Relaxed structures from a DFT study of interstitial Ni at the Si core of the basal 90° Shockley partial in SiC (P63mc)

They can include metastable forms and reference structures, such as a clean host or a free molecule. Learned potentials proposed many of the starting structures, and made any amorphous part.

The defect in the dipole's cell (C448NiSi448, charge -1, net moment 1 μB), relaxed in r2SCAN:
897
Lattice="19.5304 -20.1947 -1.4829 17.7455 20.1947 1.5496 0 0 12.3107" pbc="T T T"
C 7.016 -2.982 -0.08
C 27.976 -2.702 -0.067
Si 5.34 -2.255 -0.095
C 19.128 -17.961 -0.005
Si 20.92 -17.341 -0.015
C 15.726 -15.378 0.016
C 20.997 -15.446 0.004
Si 17.489 -14.776 0.014
Si 22.786 -14.824 0.005
C 17.513 -12.889 0.026
C 22.82 -12.92 0.026
Si 15.742 -12.27 0.027
Si 21.046 -12.284 0.027
Si 26.391 -12.311 0.046
C 10.427 -10.422 0.028
C 15.736 -10.391 0.039
C 21.05 -10.39 0.04
C 26.396 -10.396 0.049
Si 13.961 -9.78 0.039
Si 19.269 -9.757 0.043
Si 24.612 -9.752 0.046
C 8.646 -7.958 0.007
Si 10.417 -7.361 0.039
C 31.803 -5.295 0.048
Si 6.936 -4.856 -0.029
Si 28.123 -4.614 0.017
C 33.78 -2.798 0.008
Si 32.009 -2.151 0.011
Si 26.096 -2.101 0.027
C 32.192 -0.229 0.047
C 13.936 -7.901 0.053
C 19.24 -7.863 0.056
C 24.597 -7.843 0.054
C 29.968 -7.816 0.052
Si 15.69 -7.258 0.059
Si 21.011 -7.232 0.057
Si 26.377 -7.191 0.055
C 10.409 -5.511 0.062
C 15.635 -5.375 0.079
C 20.95 -5.342 0.07
C 26.339 -5.287 0.056
Si 12.135 -4.82 0.082
Si 17.382 -4.727 0.079
Si 22.717 -4.696 0.069
C 12.081 -2.935 0.127
C 17.265 -2.834 0.096
C 22.592 -2.802 0.082
Si 15.473 -2.217 0.112
Si 20.772 -2.186 0.087
C 15.246 -0.332 0.139
C 20.556 -0.303 0.1
C 25.732 -0.242 0.107
Si 18.757 0.323 0.104
Si 23.988 0.361 0.091
Si 10.319 -2.409 0.155
Si 13.423 0.28 0.19
C 9.897 -0.575 0.452
Ni 30.229 -0.947 1.078
C 8.312 -0.56 1.105
Si 7.892 -2.393 1.445
C 2.946 -0.317 1.43
Si 4.769 0.293 1.377
C 4.949 2.185 1.44
Si 6.785 2.77 1.444
Si 18.28 -17.318 1.542
C 23.667 -15.469 1.54
C 18.351 -15.427 1.55
Si 20.127 -14.805 1.548
Si 7.766 -7.356 1.539
C 7.779 -5.499 1.524
C 4.446 -2.877 1.456
Si 2.724 -2.213 1.464
C 34.916 -0.279 1.547
C 28.315 -0.177 1.451
Si 36.711 0.34 1.534
Si 28.182 2.978 1.536
C 6.827 4.678 1.498
Si 10.428 10.448 1.544
C 15.8 12.315 1.536
C 21.101 12.281 1.537
Si 17.585 12.935 1.533
Si 22.873 12.882 1.537
Si 12.236 12.996 1.538
C 17.649 14.828 1.516
C 22.911 14.76 1.516
Si 14.1 15.501 1.518
Si 19.439 15.453 1.509
C 19.568 17.35 1.482
Si 17.825 18 1.49
Si 14.851 -14.756 1.557
C 14.864 -12.878 1.566
C 20.16 -12.907 1.564
C 25.492 -12.944 1.578
Si 13.092 -12.273 1.566
Si 18.391 -12.274 1.568
Si 23.715 -12.295 1.57
C 13.086 -10.406 1.574
C 18.388 -10.388 1.581
C 23.721 -10.393 1.582
Si 11.311 -9.812 1.57
Si 16.611 -9.762 1.582
Si 21.938 -9.755 1.583
Si 27.289 -9.743 1.591
C 11.298 -7.949 1.578
C 16.581 -7.873 1.596
C 21.915 -7.854 1.594
C 27.287 -7.818 1.593
Si 13.049 -7.3 1.593
Si 18.344 -7.242 1.598
Si 23.692 -7.215 1.595
Si 29.073 -7.154 1.587
C 13.013 -5.426 1.617
C 18.282 -5.355 1.614
C 23.64 -5.318 1.606
C 29.065 -5.213 1.577
Si 9.541 -4.921 1.603
Si 14.745 -4.752 1.623
Si 20.04 -4.714 1.613
Si 25.418 -4.659 1.606
Si 30.899 -4.577 1.573
C 19.915 -2.822 1.626
C 25.308 -2.755 1.625
C 31.126 -2.691 1.562
Si 18.112 -2.201 1.635
Si 23.452 -2.159 1.626
Si 34.694 -2.175 1.559
Si 28.545 -2.044 1.557
C 17.905 -0.315 1.645
Si 21.405 0.335 1.641
Si 26.576 0.436 1.623
C 10.511 2.087 1.647
C 15.933 2.204 1.637
C 21.244 2.228 1.616
C 26.457 2.316 1.587
C 31.673 2.416 1.561
Si 12.303 2.773 1.642
Si 17.697 2.839 1.622
Si 22.987 2.869 1.608
Si 33.429 2.945 1.558
C 12.238 4.676 1.6
C 17.612 4.728 1.598
C 22.921 4.755 1.59
C 28.185 4.84 1.555
Si 8.631 5.291 1.561
Si 14.021 5.336 1.596
Si 19.379 5.364 1.591
Si 24.67 5.414 1.583
Si 29.951 5.446 1.562
C 8.639 7.223 1.555
C 13.992 7.245 1.574
C 19.338 7.258 1.574
C 24.645 7.289 1.574
C 29.955 7.318 1.573
Si 12.205 7.872 1.568
Si 17.559 7.882 1.572
Si 22.872 7.886 1.572
Si 28.18 7.912 1.571
C 12.205 9.785 1.552
C 17.55 9.773 1.556
C 22.857 9.76 1.56
Si 15.776 10.413 1.552
Si 21.09 10.393 1.554
Si 26.397 10.372 1.566
C 9.558 -3.09 1.666
C 14.644 -2.859 1.65
Si 12.863 -2.26 1.675
C 23.202 -0.281 1.655
Si 16.097 0.311 1.667
Si 31.571 0.59 1.742
C 12.573 -0.376 1.757
Si 10.704 0.186 1.89
Si 7.497 0.207 2.753
Si 29.385 0.559 2.82
C 5.628 -0.36 2.887
Si 6.936 -4.856 3.048
C 7.016 -2.982 2.997
Si 5.339 -2.255 2.982
C 0.287 -0.298 3.006
Si 2.091 0.324 2.981
C 7.691 2.106 2.973
C 2.259 2.216 3.002
Si 4.068 2.829 2.989
Si 5.938 5.335 3.039
Si 22.074 15.42 3.047
C 16.918 17.368 3.036
C 19.134 -17.962 3.078
Si 20.923 -17.34 3.066
C 15.705 -15.413 3.091
C 20.999 -15.446 3.083
Si 17.476 -14.793 3.091
Si 22.787 -14.824 3.084
C 17.506 -12.9 3.103
C 22.82 -12.92 3.106
Si 15.741 -12.27 3.108
Si 21.046 -12.284 3.106
Si 26.391 -12.311 3.124
C 10.427 -10.421 3.105
C 15.736 -10.392 3.118
C 21.05 -10.39 3.12
C 26.397 -10.395 3.127
Si 13.96 -9.78 3.117
Si 19.27 -9.757 3.122
Si 24.614 -9.75 3.124
C 8.646 -7.957 3.084
C 13.936 -7.901 3.131
C 19.241 -7.863 3.135
C 24.601 -7.839 3.132
C 29.969 -7.813 3.127
Si 10.417 -7.361 3.117
Si 15.69 -7.259 3.138
Si 21.012 -7.231 3.136
Si 26.382 -7.187 3.134
C 10.409 -5.511 3.14
C 20.951 -5.342 3.149
C 26.349 -5.279 3.143
C 31.806 -5.287 3.103
Si 22.718 -4.696 3.15
Si 28.14 -4.613 3.138
C 33.786 -2.801 3.113
Si 32.024 -2.114 3.098
Si 34.142 0.365 3.118
C 23.874 2.254 3.146
C 34.254 2.263 3.096
C 29.05 2.386 3.055
Si 9.547 2.695 3.139
Si 25.595 2.928 3.133
Si 30.798 2.999 3.099
C 9.531 4.63 3.118
C 14.934 4.714 3.14
C 20.274 4.737 3.132
C 25.557 4.802 3.115
C 30.827 4.855 3.11
Si 11.322 5.302 3.13
Si 16.709 5.356 3.133
Si 22.032 5.375 3.126
Si 27.31 5.444 3.099
C 11.312 7.226 3.108
C 16.67 7.255 3.113
C 21.995 7.263 3.112
C 27.298 7.312 3.107
Si 9.532 7.872 3.094
Si 14.884 7.879 3.11
Si 20.221 7.881 3.11
Si 25.523 7.9 3.109
C 9.536 9.794 3.082
C 14.881 9.778 3.093
C 20.208 9.766 3.095
C 25.512 9.764 3.105
Si 13.104 10.428 3.088
Si 18.439 10.405 3.091
Si 23.739 10.378 3.097
C 13.125 12.34 3.074
C 18.459 12.301 3.074
C 23.739 12.253 3.081
Si 20.236 12.917 3.072
Si 14.919 12.955 3.072
C 20.293 14.806 3.052
C 14.979 14.85 3.058
Si 16.783 15.472 3.053
C 15.635 -5.375 3.157
Si 12.134 -4.821 3.16
Si 17.381 -4.727 3.157
C 12.08 -2.935 3.205
C 17.264 -2.835 3.173
C 22.592 -2.804 3.165
C 28.028 -2.689 3.192
Si 10.319 -2.409 3.233
Si 15.472 -2.218 3.19
Si 20.772 -2.188 3.166
Si 26.151 -2.094 3.203
C 15.245 -0.332 3.216
C 20.555 -0.306 3.174
C 25.91 -0.216 3.24
C 32.412 -0.237 3.159
Si 18.757 0.323 3.179
Si 24.068 0.367 3.194
C 13.242 2.173 3.193
C 18.599 2.216 3.162
Si 15.016 2.821 3.172
Si 20.354 2.849 3.152
Si 13.422 0.28 3.268
C 9.897 -0.575 3.53
C 8.311 -0.559 4.183
C 4.447 -2.877 4.534
Si 7.892 -2.393 4.523
Si 2.725 -2.214 4.543
C 2.947 -0.317 4.511
C 29.702 -0.205 4.493
Si 4.77 0.293 4.456
C 4.95 2.185 4.519
Si 6.786 2.77 4.522
Si 18.264 -17.328 4.617
C 23.668 -15.469 4.619
C 18.341 -15.436 4.627
Si 14.839 -14.774 4.632
Si 20.121 -14.809 4.625
C 14.861 -12.89 4.642
C 20.156 -12.91 4.641
Si 13.092 -12.273 4.644
Si 18.387 -12.28 4.645
Si 23.715 -12.294 4.649
Si 11.311 -9.812 4.647
Si 7.766 -7.356 4.617
C 7.779 -5.499 4.601
Si 30.928 -4.646 4.648
C 31.014 -2.751 4.628
Si 34.706 -2.177 4.642
Si 29.216 -2.045 4.601
Si 36.732 0.338 4.629
Si 31.49 0.386 4.634
C 31.614 2.289 4.625
Si 33.387 2.892 4.633
Si 28.187 2.986 4.614
C 6.827 4.679 4.576
C 28.19 4.849 4.629
Si 8.631 5.292 4.639
Si 29.951 5.456 4.648
C 8.639 7.223 4.632
C 24.646 7.287 4.647
Si 12.205 7.872 4.645
Si 17.559 7.882 4.649
Si 22.872 7.885 4.648
Si 28.179 7.913 4.648
C 12.205 9.786 4.628
C 17.55 9.773 4.633
C 22.858 9.76 4.637
Si 10.429 10.45 4.619
Si 15.776 10.414 4.629
Si 21.09 10.393 4.632
Si 26.396 10.373 4.643
C 15.801 12.315 4.612
C 21.101 12.281 4.614
Si 17.586 12.935 4.61
Si 22.872 12.882 4.615
Si 12.237 13 4.603
C 17.65 14.826 4.594
C 22.911 14.76 4.594
Si 14.104 15.504 4.595
Si 19.44 15.452 4.587
C 19.57 17.349 4.561
Si 17.829 17.999 4.571
C 25.492 -12.943 4.656
C 13.087 -10.406 4.653
C 18.387 -10.392 4.658
C 23.723 -10.39 4.661
Si 16.611 -9.763 4.66
Si 21.939 -9.754 4.661
Si 27.29 -9.743 4.669
C 11.298 -7.949 4.656
C 16.581 -7.874 4.674
C 21.917 -7.853 4.673
C 27.291 -7.818 4.671
Si 13.049 -7.3 4.671
Si 18.343 -7.242 4.677
Si 23.695 -7.212 4.674
Si 29.077 -7.166 4.67
C 13.013 -5.426 4.695
C 18.282 -5.355 4.692
C 23.643 -5.317 4.685
C 29.089 -5.24 4.663
Si 9.541 -4.921 4.68
Si 14.744 -4.752 4.7
Si 20.039 -4.714 4.691
Si 25.42 -4.651 4.689
C 9.558 -3.09 4.744
C 14.643 -2.859 4.728
C 19.914 -2.822 4.704
C 25.294 -2.755 4.721
Si 18.111 -2.201 4.712
Si 23.452 -2.159 4.71
C 17.904 -0.316 4.721
C 23.208 -0.282 4.714
C 34.958 -0.284 4.652
Si 16.097 0.311 4.744
Si 21.411 0.335 4.705
C 10.511 2.087 4.725
C 15.933 2.204 4.714
C 21.247 2.228 4.69
C 26.447 2.37 4.681
Si 12.303 2.773 4.72
Si 17.697 2.839 4.698
Si 22.992 2.868 4.684
C 12.237 4.676 4.677
C 17.612 4.728 4.675
C 22.923 4.754 4.664
Si 14.021 5.337 4.673
Si 19.379 5.364 4.668
Si 24.673 5.41 4.654
C 13.992 7.245 4.652
C 19.338 7.258 4.651
C 29.955 7.325 4.655
Si 12.862 -2.26 4.753
C 12.572 -0.376 4.834
Si 26.654 0.513 4.872
Si 10.704 0.186 4.968
Si 7.497 0.207 5.832
C 5.628 -0.36 5.966
Si 28.811 0.526 5.996
Si 20.915 -17.343 6.142
Si 6.936 -4.856 6.126
C 7.016 -2.982 6.075
Si 5.34 -2.255 6.061
C 0.297 -0.301 6.096
Si 2.096 0.323 6.065
C 7.692 2.106 6.051
C 2.26 2.215 6.082
C 29.025 2.386 6.143
Si 4.069 2.828 6.068
Si 5.938 5.335 6.117
C 13.124 12.342 6.147
Si 20.236 12.917 6.15
Si 14.92 12.953 6.149
C 14.98 14.846 6.135
C 20.294 14.806 6.13
Si 22.074 15.42 6.125
Si 16.786 15.469 6.131
C 16.926 17.363 6.119
C 19.12 -17.966 6.153
C 15.699 -15.421 6.168
C 20.994 -15.449 6.16
Si 17.47 -14.799 6.168
Si 22.784 -14.825 6.161
C 17.503 -12.905 6.18
C 22.818 -12.921 6.182
Si 15.738 -12.276 6.183
Si 21.044 -12.285 6.183
Si 26.391 -12.311 6.202
C 10.427 -10.422 6.182
C 15.735 -10.395 6.195
C 21.05 -10.391 6.197
C 26.398 -10.395 6.205
Si 13.96 -9.78 6.195
Si 19.269 -9.759 6.199
Si 24.617 -9.745 6.201
C 8.646 -7.958 6.162
C 13.936 -7.901 6.208
C 19.241 -7.863 6.212
C 24.609 -7.83 6.21
C 29.972 -7.822 6.208
Si 10.417 -7.362 6.194
Si 15.689 -7.259 6.215
Si 21.012 -7.231 6.214
Si 26.394 -7.173 6.211
C 10.409 -5.512 6.217
C 15.634 -5.375 6.235
C 20.951 -5.341 6.226
C 26.374 -5.253 6.217
C 31.814 -5.311 6.192
Si 12.134 -4.821 6.238
Si 17.38 -4.727 6.234
Si 22.719 -4.693 6.227
Si 28.175 -4.562 6.195
C 17.262 -2.835 6.25
C 22.589 -2.803 6.242
C 33.753 -2.806 6.175
C 28.171 -2.588 6.172
Si 20.772 -2.187 6.243
Si 26.198 -2.063 6.244
Si 31.978 -2.143 6.174
C 20.558 -0.304 6.245
C 32.291 -0.261 6.171
Si 34.076 0.353 6.17
C 18.599 2.216 6.238
C 34.229 2.246 6.17
C 23.864 2.255 6.225
Si 9.548 2.695 6.217
Si 15.016 2.821 6.25
Si 20.354 2.849 6.227
Si 30.776 2.94 6.165
Si 25.579 2.951 6.217
C 9.532 4.63 6.196
C 14.934 4.714 6.217
C 20.274 4.736 6.208
C 25.549 4.819 6.196
C 30.821 4.818 6.179
Si 11.323 5.302 6.207
Si 16.709 5.356 6.21
Si 22.033 5.376 6.202
Si 27.308 5.447 6.174
C 11.312 7.226 6.186
C 16.67 7.255 6.191
C 21.996 7.263 6.188
C 27.297 7.315 6.184
Si 9.533 7.872 6.171
Si 14.885 7.879 6.188
Si 20.221 7.881 6.187
Si 25.522 7.9 6.185
C 9.537 9.794 6.159
C 14.881 9.779 6.17
C 20.208 9.766 6.173
C 25.511 9.764 6.181
Si 13.103 10.428 6.163
Si 18.439 10.404 6.169
Si 23.739 10.379 6.174
C 18.459 12.3 6.152
C 23.739 12.254 6.158
C 12.081 -2.935 6.283
Si 10.319 -2.409 6.311
Si 15.471 -2.218 6.267
C 15.245 -0.332 6.293
C 25.778 -0.229 6.332
Si 13.422 0.28 6.345
Si 18.758 0.323 6.253
Si 24.024 0.36 6.273
C 13.242 2.173 6.27
C 9.897 -0.575 6.608
C 8.312 -0.56 7.261
Si 4.771 0.293 7.536
C 4.448 -2.878 7.612
Si 7.893 -2.393 7.601
Si 2.727 -2.214 7.622
C 2.949 -0.318 7.593
C 29.665 -0.195 7.56
C 4.95 2.185 7.598
Si 6.786 2.77 7.6
C 19.572 17.348 7.642
Si 18.255 -17.33 7.693
C 23.666 -15.47 7.695
C 18.337 -15.438 7.704
Si 14.837 -14.777 7.708
Si 20.118 -14.81 7.702
C 14.86 -12.893 7.72
C 20.155 -12.912 7.718
C 25.492 -12.944 7.733
Si 13.092 -12.276 7.72
Si 18.385 -12.281 7.721
Si 23.715 -12.293 7.725
C 13.087 -10.408 7.73
C 18.386 -10.393 7.734
C 23.723 -10.389 7.737
Si 11.311 -9.813 7.725
Si 16.61 -9.764 7.736
Si 21.94 -9.754 7.737
Si 27.29 -9.743 7.746
C 11.298 -7.95 7.734
C 21.919 -7.851 7.749
C 27.292 -7.816 7.748
Si 7.766 -7.356 7.695
Si 13.048 -7.3 7.749
Si 29.076 -7.163 7.744
C 7.78 -5.499 7.679
C 29.088 -5.231 7.734
Si 30.924 -4.653 7.731
C 31.007 -2.759 7.715
Si 34.679 -2.181 7.714
Si 29.211 -2.035 7.69
C 34.906 -0.288 7.713
Si 36.703 0.336 7.698
Si 31.428 0.383 7.68
C 31.603 2.277 7.701
Si 33.371 2.883 7.708
Si 28.17 2.998 7.692
C 6.827 4.678 7.654
C 22.92 4.757 7.743
C 28.185 4.858 7.71
Si 8.632 5.292 7.717
Si 19.38 5.364 7.745
Si 24.667 5.422 7.733
Si 29.951 5.444 7.718
C 8.639 7.223 7.71
C 13.992 7.244 7.729
C 19.339 7.258 7.729
C 24.643 7.295 7.726
C 29.956 7.317 7.729
Si 12.206 7.871 7.722
Si 17.559 7.881 7.727
Si 22.871 7.888 7.725
Si 28.18 7.911 7.725
C 12.207 9.784 7.705
C 17.55 9.773 7.711
C 22.856 9.762 7.715
Si 10.429 10.445 7.699
Si 15.776 10.412 7.707
Si 21.09 10.394 7.709
Si 26.396 10.371 7.721
C 15.8 12.313 7.691
C 21.1 12.281 7.692
Si 17.585 12.933 7.689
Si 22.872 12.882 7.693
Si 12.241 12.984 7.687
C 17.65 14.825 7.673
C 22.911 14.76 7.672
Si 14.103 15.492 7.672
Si 19.441 15.451 7.666
Si 17.831 17.998 7.652
C 16.581 -7.875 7.751
Si 18.343 -7.242 7.753
Si 23.698 -7.208 7.75
C 13.013 -5.426 7.773
C 18.28 -5.356 7.769
C 23.65 -5.312 7.76
Si 9.541 -4.921 7.758
Si 14.744 -4.752 7.778
Si 20.037 -4.714 7.767
Si 25.432 -4.643 7.76
C 9.559 -3.09 7.821
C 14.643 -2.859 7.806
C 19.908 -2.822 7.777
C 25.328 -2.752 7.774
Si 12.863 -2.26 7.831
Si 18.109 -2.2 7.788
Si 23.462 -2.155 7.777
C 17.904 -0.315 7.796
C 23.176 -0.283 7.798
Si 16.097 0.311 7.82
Si 21.395 0.335 7.787
C 10.511 2.087 7.803
C 15.932 2.204 7.791
C 21.24 2.229 7.768
C 26.431 2.381 7.756
Si 12.303 2.773 7.797
Si 17.697 2.839 7.775
Si 22.984 2.87 7.76
C 12.238 4.676 7.755
C 17.613 4.728 7.752
Si 14.021 5.336 7.751
C 12.573 -0.376 7.912
Si 26.644 0.512 7.884
Si 10.705 0.186 8.046
Si 7.498 0.207 8.909
C 5.63 -0.361 9.044
Si 5.341 -2.255 9.138
Si 2.084 0.323 9.14
Si 28.801 0.521 9.059
C 7.692 2.106 9.129
Si 4.066 2.827 9.145
C 19.119 -17.964 9.228
Si 20.914 -17.343 9.218
C 15.698 -15.42 9.247
C 20.995 -15.449 9.236
Si 17.47 -14.798 9.246
Si 22.784 -14.825 9.237
C 8.646 -7.958 9.24
Si 6.937 -4.856 9.204
C 7.017 -2.983 9.153
C 32.252 -0.26 9.237
Si 34.043 0.352 9.244
C 2.255 2.215 9.157
C 34.218 2.244 9.246
C 29.017 2.386 9.221
Si 30.77 2.936 9.239
Si 5.937 5.335 9.194
Si 9.533 7.871 9.249
C 9.536 9.792 9.237
C 14.882 9.776 9.248
Si 13.105 10.423 9.243
Si 18.439 10.404 9.247
C 13.127 12.333 9.229
C 18.458 12.3 9.231
C 23.739 12.254 9.236
Si 20.235 12.917 9.228
Si 14.92 12.95 9.228
C 14.979 14.845 9.214
C 20.294 14.806 9.209
Si 22.074 15.419 9.203
Si 16.783 15.469 9.209
C 16.908 17.366 9.192
C 17.503 -12.904 9.259
C 22.819 -12.921 9.258
Si 15.738 -12.275 9.26
Si 21.045 -12.285 9.259
Si 26.391 -12.311 9.279
C 10.427 -10.423 9.261
C 15.735 -10.395 9.272
C 21.05 -10.391 9.272
C 26.397 -10.395 9.281
Si 13.96 -9.781 9.272
Si 19.269 -9.758 9.275
Si 24.616 -9.747 9.278
C 13.936 -7.901 9.286
C 19.241 -7.863 9.288
C 24.607 -7.832 9.287
C 29.97 -7.823 9.283
Si 10.417 -7.362 9.272
Si 15.689 -7.259 9.292
Si 21.011 -7.231 9.29
Si 26.392 -7.176 9.288
C 10.409 -5.512 9.295
C 15.635 -5.375 9.312
C 20.949 -5.342 9.302
C 26.37 -5.259 9.292
C 31.812 -5.317 9.272
Si 12.134 -4.821 9.315
Si 17.381 -4.726 9.312
Si 22.716 -4.695 9.299
Si 28.17 -4.567 9.269
C 17.264 -2.834 9.329
C 22.58 -2.805 9.304
C 33.745 -2.807 9.255
C 28.162 -2.599 9.25
Si 15.472 -2.217 9.345
Si 20.766 -2.187 9.313
Si 26.193 -2.071 9.309
Si 31.967 -2.147 9.252
C 20.543 -0.304 9.324
Si 18.751 0.323 9.332
Si 24.013 0.36 9.337
C 13.243 2.173 9.348
C 18.596 2.217 9.316
C 23.855 2.256 9.301
Si 9.548 2.695 9.295
Si 15.017 2.821 9.328
Si 20.351 2.85 9.305
Si 25.564 2.964 9.282
C 9.532 4.63 9.273
C 14.935 4.713 9.295
C 20.273 4.737 9.287
C 25.544 4.83 9.272
C 30.82 4.815 9.255
Si 11.323 5.302 9.285
Si 16.71 5.356 9.288
Si 22.032 5.377 9.28
Si 27.303 5.454 9.252
C 11.313 7.225 9.263
C 16.671 7.254 9.269
C 21.996 7.264 9.267
C 27.296 7.319 9.262
Si 14.886 7.877 9.266
Si 20.221 7.881 9.265
Si 25.521 7.901 9.265
C 20.207 9.766 9.251
C 25.51 9.765 9.26
Si 23.738 10.379 9.252
C 12.081 -2.935 9.36
Si 10.319 -2.409 9.388
C 15.247 -0.332 9.371
C 25.783 -0.232 9.383
Si 13.423 0.281 9.423
C 9.898 -0.575 9.686
C 8.313 -0.56 10.339
C 29.642 -0.22 10.647
Si 4.769 0.293 10.611
C 4.446 -2.877 10.689
Si 7.893 -2.393 10.678
Si 2.724 -2.213 10.697
C 2.946 -0.317 10.665
C 4.949 2.184 10.674
Si 6.786 2.769 10.677
C 6.827 4.678 10.731
C 22.911 14.76 10.749
Si 19.439 15.453 10.743
C 19.567 17.35 10.715
Si 17.824 17.998 10.724
C 18.019 19.895 10.718
Si 18.265 -17.325 10.769
C 23.666 -15.469 10.772
C 18.344 -15.432 10.781
Si 14.842 -14.77 10.788
Si 20.122 -14.808 10.778
C 14.86 -12.888 10.798
C 20.158 -12.909 10.795
C 25.492 -12.944 10.811
Si 13.091 -12.274 10.797
Si 18.389 -12.275 10.797
Si 23.715 -12.294 10.802
C 13.087 -10.407 10.808
C 18.388 -10.389 10.81
C 23.722 -10.391 10.813
Si 11.311 -9.812 10.803
Si 16.611 -9.762 10.813
Si 21.937 -9.756 10.814
Si 27.288 -9.745 10.823
C 11.298 -7.949 10.812
C 16.581 -7.873 10.828
C 21.915 -7.855 10.826
C 27.288 -7.821 10.826
Si 7.766 -7.356 10.772
Si 13.049 -7.3 10.826
Si 18.343 -7.242 10.83
Si 23.691 -7.215 10.827
Si 29.074 -7.169 10.819
C 7.78 -5.499 10.757
C 18.282 -5.355 10.846
C 23.637 -5.322 10.835
C 29.081 -5.244 10.808
Si 9.541 -4.921 10.835
Si 20.039 -4.713 10.845
Si 25.411 -4.659 10.828
Si 30.921 -4.658 10.811
C 25.268 -2.769 10.815
C 31.005 -2.769 10.797
Si 23.435 -2.159 10.838
Si 34.688 -2.178 10.786
Si 29.196 -2.064 10.785
C 34.875 -0.28 10.795
Si 36.688 0.339 10.777
Si 31.409 0.389 10.765
C 21.237 2.229 10.846
C 31.597 2.278 10.779
C 26.416 2.401 10.818
Si 22.982 2.871 10.838
Si 33.37 2.885 10.786
Si 28.165 3.009 10.762
C 12.238 4.676 10.833
C 17.613 4.728 10.831
C 22.919 4.757 10.822
C 28.184 4.862 10.787
Si 8.631 5.291 10.794
Si 14.021 5.336 10.829
Si 19.38 5.364 10.824
Si 24.668 5.417 10.816
Si 29.952 5.446 10.793
C 8.639 7.223 10.788
C 13.992 7.244 10.807
C 19.339 7.258 10.807
C 24.644 7.291 10.808
C 29.956 7.318 10.806
Si 12.206 7.871 10.801
Si 17.559 7.881 10.805
Si 22.871 7.887 10.805
Si 28.18 7.911 10.804
C 12.207 9.784 10.784
C 17.55 9.773 10.789
C 22.857 9.761 10.793
Si 10.429 10.444 10.775
Si 15.776 10.412 10.785
Si 21.09 10.393 10.787
Si 26.396 10.372 10.799
C 15.8 12.314 10.77
C 21.101 12.281 10.77
Si 17.585 12.934 10.767
Si 22.872 12.882 10.77
Si 12.24 12.981 10.766
C 17.648 14.826 10.75
Si 14.099 15.491 10.752
C 13.013 -5.426 10.85
Si 14.745 -4.752 10.856
C 9.559 -3.09 10.899
C 14.644 -2.859 10.883
C 19.915 -2.821 10.857
Si 12.863 -2.26 10.908
Si 18.112 -2.2 10.867
C 17.905 -0.314 10.878
C 23.16 -0.284 10.865
Si 16.097 0.311 10.9
Si 21.386 0.336 10.861
Si 26.582 0.536 10.92
C 10.511 2.087 10.88
C 15.932 2.204 10.87
Si 12.303 2.773 10.875
Si 17.697 2.839 10.854
C 12.573 -0.376 10.99
Si 10.705 0.186 11.123
Si 7.497 0.207 11.986
Si 28.676 0.555 12.018
C 5.628 -0.36 12.12
Si 2.088 0.323 12.212
C 7.692 2.106 12.206
C 2.256 2.216 12.233
Si 4.067 2.828 12.221
Si 34.029 0.369 12.344
C 34.228 2.257 12.326
C 29.022 2.37 12.294
Si 30.783 2.943 12.317
C 30.818 4.819 12.332
Si 5.937 5.335 12.271
Si 27.306 5.447 12.335
C 11.312 7.225 12.341
C 16.67 7.255 12.347
C 21.996 7.263 12.346
C 27.297 7.314 12.342
Si 9.533 7.872 12.327
Si 14.885 7.878 12.343
Si 20.221 7.881 12.344
Si 25.522 7.9 12.344
C 9.536 9.793 12.316
C 14.881 9.778 12.327
C 20.208 9.766 12.329
C 25.511 9.764 12.338
Si 13.103 10.427 12.323
Si 18.439 10.405 12.325
Si 23.739 10.378 12.33
C 13.124 12.339 12.311
C 18.459 12.3 12.308
C 23.739 12.253 12.314
Si 20.236 12.917 12.305
Si 14.919 12.952 12.306
C 14.977 14.846 12.293
C 20.293 14.807 12.286
Si 22.074 15.42 12.28
Si 16.781 15.471 12.286
C 16.914 17.369 12.264
C 13.242 2.173 12.426
C 18.598 2.216 12.396
C 23.856 2.256 12.38
Si 9.548 2.695 12.372
Si 15.016 2.821 12.406
Si 20.353 2.849 12.385
Si 25.575 2.944 12.368
C 9.531 4.63 12.351
C 14.934 4.713 12.373
C 20.274 4.736 12.366
C 25.549 4.813 12.359
Si 11.323 5.302 12.363
Si 16.709 5.356 12.366
Si 22.032 5.376 12.36
C 18.027 19.896 13.785
